Simulation summary

a-Si3N4 with 4.3 NH2/nm² and 4.3 NH/nm², etch step (*N)Si(OH)3 + H2O(g) → *NH + Si(OH)4(g) (H2O breaking the last Si-N back bond, with a neighbouring group of the surface as the proton's relay; once the site has reacted with 2 H2O), Si site with initial Si-O bond lengths of 1.63, 1.64 and 1.64 Å and Si-N of 1.71 Å, cleavage of the 1.71 Å bond, 1.16 nm² surface cell / r2SCAN+rVV10 (remark: one patch of a glass that a learned potential made; one site of one small amorphous model; the surface is metastable, as it has a lower form) / zero-point correction to the activation barrier (from the adsorbed state) -0.15 eV / zero-point correction to the transition-state energy (relative to the separated reactants) -0.04 eV / zero-point correction to the adsorption energy before reaction 0.11 eV
hydroxylated anatase TiO2(001) with 4.7×10¹⁴ cm⁻² terminal OH groups, reaction O-H* + TiF4 → O-TiF3* + HF (first ligand exchange), 1.28 nm² simulation cell / r2SCAN+rVV10 (remark: the saddle covers only part of the step) / zero-point correction to the activation barrier (from the adsorbed state) -0.09 eV / zero-point correction to the transition-state energy (relative to the separated reactants) -0.03 eV